First-principles data

1. HfSn2S6 in C2/m: GLLB-SC hole effective mass (harmonic mean over directions) 0.617 mₑ
2. BiSb3S3Te3 in Cm, sheet, 2 layers: PBE+D3(BJ) (remark: doubtful: the gap is so narrow that the bands may be inverted) hole effective mass (harmonic mean over directions) 0.565 mₑ